Calculated properties

At the PBEsol on HSE06 geometries level, a S–W defect pair (S_O–W_Hf) in baddeleyite-type HfO2 (charge 0, spin 1, on the O site with 3 Hf at a mean 2.08 Å, about C1 symmetry, nucleus: W with 6 O at 2.07 to 2.18 Å and 1 S at 2.28 Å, part of the defect and with the most spin) (remark: transition-metal guests' couplings missed their lab check; much of the isotropic part may be the PAW potential's error; the PAW potential made test molecules' isotropic parts too large; the orbital term is left out, and may be large; the isotropic part lacks core polarization) shows an isotropic component of the ¹⁸³W hyperfine interaction of -101 MHz. According to DFT-HSE06, a W–vacancy defect pair (W_Hf–V_Zr) in HfZrO4 [Pc] (polar orthorhombic phase, Hf and Zr in alternate (001) planes, charge -1, spin 1/2, about C1 symmetry, nucleus: W with 7 O at 1.82 to 2.38 Å, part of the defect, 4.86 Å from the atom with the most spin) (remark: transition-metal guests' couplings missed their lab check; this charge is never the stable one; the PAW potential made test molecules' isotropic parts too large; the isotropic part lacks core polarization; in a test radical the isotropic part was over 25% off the all-electron value) has an isotropic component of the ¹⁸³W hyperfine interaction of -0.03 MHz. At the DD-PBE0 on HSE06 geometries level, a W substitutional on Al (W_Al) in wurtzite AlN [P6_3mc] (charge +1, spin 1, about C3v symmetry, nucleus: W with 5 N at 1.97 to 2.72 Å, part of the defect and with the most spin) (remark: transition-metal guests' couplings missed their lab check; much of the isotropic part may be the PAW potential's error; the PAW potential made test molecules' isotropic parts too large; the orbital term is left out, and may be large; the isotropic part lacks core polarization) shows an isotropic component of the ¹⁸³W hyperfine interaction of -152 MHz.